1. ZB AlN containing 41.7% scandium (cation basis), zero stress, one Al₂₈Sc₂₀N₄₈ special quasirandom structure (SQS): r²SCAN+rVV10 effective coordination number of aluminum 4.0, mean bond length around Al 1.915 Å, effective coordination number of scandium 4.0, mean bond length around Sc 2.077 Å, effective coordination number of nitrogen 3.8, mean bond length around N 1.965 Å
2. layered hexagonal (held flat) AlN with Cr on 4.17% of the cation sites, stress-free, one quasi-random Al46Cr2N48 cell: r²SCAN+rVV10 effective coordination number of aluminum 4.7, mean bond length around Al 1.947 Å, effective coordination number of chromium 4.9, mean bond length around Cr 2.009 Å, effective coordination number of nitrogen 4.7, mean bond length around N 1.949 Å
3. rock salt AlN with Ca on 16.7% of the cation sites and Si on 16.7% of the cation sites, stress-free, one quasi-random Al32Ca8Si8N48 cell: r²SCAN+rVV10 effective coordination number of aluminum 5.0, mean bond length around Al 2.009 Å, effective coordination number of silicon 4.1, mean bond length around Si 1.792 Å, effective coordination number of calcium 5.8, mean bond length around Ca 2.339 Å
4. wurtzite AlN co-doped with 12.5% Mg and 12.5% Hf on the cation sublattice, with the dopants forming complete columns along the c axis, fully relaxed Al₃₆Mg₆Hf₆N₄₈ supercell: r²SCAN+rVV10 effective coordination number of aluminum 4.0, mean bond length around Al 1.897 Å, effective coordination number of hafnium 4.1, mean bond length around Hf 2.059 Å, effective coordination number of magnesium 3.9, mean bond length around Mg 2.062 Å
5. Y-substituted Al₀.₆₇Sc₀.₃₃N in the layered hexagonal phase, kept flat, with Y at 8.33% cation-site occupancy, on a wurtzite-phase (0001) template at +1% epitaxial strain, single quasirandom Al₂₈Sc₁₆Y₄N₄₈ supercell: r²SCAN+rVV10 effective coordination number of aluminum 3.7, mean bond length around Al 1.900 Å, effective coordination number of scandium 4.4, mean bond length around Sc 2.073 Å, effective coordination number of yttrium 4.7, mean bond length around Y 2.190 Å
6. Al,Ge-codoped t-Hf₀.₅Zr₀.₅O₂ (P42/nmc) with 6.25% Al and 3.12% Ge on the cation sublattice and 1.56% of O sites vacant for charge compensation, zero stress, one Zr₁₅Hf₁₄Al₂GeO₆₃ special quasirandom structure (SQS): r²SCAN+rVV10 (remark: the tetragonal cell is distorted, and is tetragonal only on average) effective coordination number of aluminum 4.1, mean bond length around Al 1.799 Å, effective coordination number of hafnium 6.5, mean bond length around Hf 2.128 Å, effective coordination number of zirconium 6.6, mean bond length around Zr 2.144 Å
7. wurtzite-type Al₀.₇₅Sc₀.₂₅N with lanthanum substituted on 8.33% of the cation sites, (0001) film, ε_xx = ε_yy = -3%, single SQS cell (Al₃₂Sc₁₂La₄N₄₈): r²SCAN+rVV10 effective coordination number of aluminum 4.0, mean bond length around Al 1.890 Å, effective coordination number of lanthanum 4.0, mean bond length around La 2.297 Å, effective coordination number of scandium 3.9, mean bond length around Sc 2.067 Å
8. layered hexagonal (held flat) AlN with La on 8.33% of the cation sites, with the dopants confined to every second basal plane, stress-free, Al44La4N48 cell: r²SCAN+rVV10 effective coordination number of aluminum 4.4, mean bond length around Al 1.958 Å, effective coordination number of lanthanum 4.8, mean bond length around La 2.313 Å, effective coordination number of nitrogen 4.2, mean bond length around N 1.964 Å
9. Ga-substituted Al₀.₆₇Sc₀.₃₃N in the layered hexagonal phase, kept flat, with Ga at 16.7% cation-site occupancy, on a wurtzite-phase (0001) template at 0% epitaxial strain, single quasirandom Al₂₄Sc₁₆Ga₈N₄₈ supercell: r²SCAN+rVV10 effective coordination number of aluminum 3.4, mean bond length around Al 1.851 Å, effective coordination number of scandium 4.3, mean bond length around Sc 2.047 Å, effective coordination number of gallium 3.3, mean bond length around Ga 1.882 Å
10. wurtzite-type AlN with gadolinium substituted on 33.3% of the cation sites, (0001) film, ε_xx = ε_yy = +3%, single SQS cell (Al₃₂Gd₁₆N₄₈): r²SCAN+rVV10 effective coordination number of aluminum 3.9, mean bond length around Al 1.945 Å, effective coordination number of gadolinium 4.2, mean bond length around Gd 2.291 Å, effective coordination number of nitrogen 3.3, mean bond length around N 1.992 Å
11. wz-AlN:Mg,Zr with 16.7% Mg and 16.7% Zr as percentages of all cation sites, (0001) film, ε_xx = ε_yy = +2%, single SQS cell (Al₃₂Mg₈Zr₈N₄₈): r²SCAN+rVV10 effective coordination number of aluminum 3.9, mean bond length around Al 1.917 Å, effective coordination number of magnesium 4.0, mean bond length around Mg 2.084 Å, effective coordination number of zirconium 4.0, mean bond length around Zr 2.080 Å
12. Zr-doped wurtzite Al₀.₇₅Sc₀.₂₅N with Zr on 6.25% of cation sites and charge-compensating vacancies on 2.08% of cation sites, (0001) film, ε_xx = ε_yy = +2%, single SQS cell (Al₃₂Sc₁₂Zr₃N₄₈): r²SCAN+rVV10 effective coordination number of aluminum 4.0, mean bond length around Al 1.917 Å, effective coordination number of scandium 4.2, mean bond length around Sc 2.110 Å, effective coordination number of zirconium 4.5, mean bond length around Zr 2.118 Å
13. wurtzite-type AlN with lanthanum substituted on 16.7% of the cation sites, (0001) film, ε_xx = ε_yy = -2%, single SQS cell (Al₄₀La₈N₄₈): r²SCAN+rVV10 effective coordination number of aluminum 3.9, mean bond length around Al 1.898 Å, effective coordination number of lanthanum 4.0, mean bond length around La 2.320 Å, effective coordination number of nitrogen 3.5, mean bond length around N 1.907 Å
14. wz-AlN:Li,Ta with 4.17% Li and 4.17% Ta as percentages of all cation sites, zero stress, one Al₄₄Li₂Ta₂N₄₈ special quasirandom structure (SQS): r²SCAN+rVV10 effective coordination number of aluminum 3.9, mean bond length around Al 1.888 Å, effective coordination number of lithium 3.9, mean bond length around Li 2.044 Å, effective coordination number of tantalum 4.0, mean bond length around Ta 1.941 Å
15. cubic rocksalt (B1) AlN doped with hafnium on 12.5% of the cation sites, charge-balanced by vacancies on 4.17% of the cation sites, zero stress, one Al₄₀Hf₆N₄₈ special quasirandom structure (SQS): r²SCAN+rVV10 effective coordination number of aluminum 5.8, mean bond length around Al 2.034 Å, effective coordination number of hafnium 5.5, mean bond length around Hf 2.120 Å, effective coordination number of nitrogen 5.5, mean bond length around N 2.043 Å
16. zincblende AlN containing substitutional Be (2.08 at.%, cation basis) and O (2.08 at.%, anion basis), zero stress, one Al₄₇BeN₄₇O special quasirandom structure (SQS): r²SCAN+rVV10 effective coordination number of aluminum 4.0, mean bond length around Al 1.888 Å, effective coordination number of beryllium 3.0, mean bond length around Be 1.724 Å, effective coordination number of nitrogen 4.0, mean bond length around N 1.885 Å